CaAsSe3 [P1], I-on-Se substitution (site 4 of 6), on 1 of 18 sublattice sites | DFT-LDA (remark: doubtful: it includes the strain energy of another functional's geometry) | substitution energy: -0.15 eV
Nb3GaC2 [P63/mmc], Pb-on-Ga substitution, on 1 of 8 sublattice sites | SevenNet-l3i5 (machine-learned potential) | substitution energy: 0.91 eV
Ta2NiAl3 [R-3m], Si-on-Al substitution, on 1 of 12 sublattice sites | DFT (r2SCAN) | substitution energy: -0.40 eV
In6P3AsSb2 [Pm], Si substituting for P (site 2 of 3), 1 in 6 | hybrid DFT (HSE06) (remark: doubtful: it includes the strain energy of another functional's geometry) | substitution energy: 1.64 eV
A15 Nb3Si [Pm-3n], Mg-on-Nb substitution, on 1 of 24 sublattice sites | OFR2 (remark: doubtful: it includes the strain energy of another functional's geometry) | substitution energy: 0.89 eV
La2Sn2O7 pyrochlore, Br-on-O substitution (next to 4 La), on 1 of 28 sublattice sites | r2SCAN+D3(BJ)-ATM | substitution energy: 8.99 eV
V2W3N5 [P-6m2], Sn-on-vanadium substitution, on 1 of 8 sublattice sites | PET-MAD-S 1.6 (machine-learned potential) | substitution energy: 5.84 eV
SnGeSi10 [Pmm2], Al-on-Si substitution (site 7 of 10), on 1 of 20 sublattice sites | DFT-LDA (remark: doubtful: it includes the strain energy of another functional's geometry) | substitution energy: 0.75 eV